First-principles data

DFT-r2SCAN predicts that HfMoCr (Imma, no. 74) has a net moment of 0.0 μB per atom.

DFT-r2SCAN predicts that Cu3CoS4 (I-42m, no. 121) has a states at the Fermi level of 0.75 per eV per atom.

DFT-r2SCAN gives SrAgGa (Pnma) a states at the Fermi level per eV per atom of its element (Sr 4d) of 0.43, a states at the Fermi level per eV per atom of its element (Ag 4d) of 0.059, a states at the Fermi level per eV per atom of its element (Ga 4s) of 0.044 and a states at the Fermi level per eV per atom of its element (Ga 4p) of 0.81.

DFT-r2SCAN predicts that YZnF5 (C2/c, no. 15) has a mean Bader charge (Y) of 2.42 e, a mean Bader charge (Zn) of 1.54 e and a mean Bader charge (F) of -0.79 e.

DFT-r2SCAN gives Na4Ga3Si3O12Cl (P-43n, no. 218) a gap slope with pressure of 47.9 meV/GPa, a computed gap slope with log volume of -2.88 eV, a computed least direct gap slope with log volume of -2.88 eV and a hydrostatic bulk modulus of 60.2 GPa.

r2SCAN+U shifted to the HSE06 gap predicts that K6Co2O5 (P4_2/mnm, no. 136) has an onset of direct absorption at 1 per μm of 3.31 eV, a computed onset above band gap of 0.48 eV, an onset of direct absorption at 10 per μm of 4.17 eV, a direct absorption at 589 nm of 0.00 per μm and an efficiency of an ideal solar cell 0.5 μm thick by direct absorption of 2.3 %.

r2SCAN + SOC gives C5H4BrNO3 (Pna2_1, no. 33) a valence spin splitting of 2 meV and a conduction spin splitting of 0.00 meV.

r2SCAN+rVV10 shifted to the HSE06 gap predicts that AgBi2F12 (P-1, no. 2) has a refractive index at 589 nm (at 20° from c) of 1.69, a refractive index at 589 nm (at 29° from a) of 1.75 and a refractive index at 589 nm (at 44° from b) of 1.79.

DFT-r2SCAN gives Fe3Rh4Cu (R-3m, no. 166) a volume of 13 Å³ per atom.

r2SCAN+rVV10 predicts that ScNb4Te8 (P6_3/mmc, no. 194) has a nearest neighbours (Nb–Te) of 2.77 Å and a nearest neighbours (Sc–Te) of 2.85 Å.

DFT-r2SCAN predicts that La6ZnGa5 (Immm, no. 71) has a bulk modulus of 55 GPa.

DFT-r2SCAN gives KSrNb2O6F (Immm, no. 71) a quadrupole coupling size (Nb) of 47.2 MHz, a highest NQR line (Nb) of 7.84 MHz, a field gradient Vzz (F) of 3.13 ×10²¹ V/m² and a field gradient's asymmetry (F) of 0.01.